- arsenic dangling bond with two Ga neighbours and one Al neighbour plus an added H atom, near an Al2O3/GaAs(001) (As-terminated) interface, 1.0 Å deep in GaAs, measured from interface 2, its As-terminated (001) bottom face adjoining Al2O3: TASK (remark: one site in one model; one charge is only metastable; a lower structure may be missing; the same calculation in HSE06 missed its lab check) transition level above valence band of GaAs (+2/0) -0.10 eV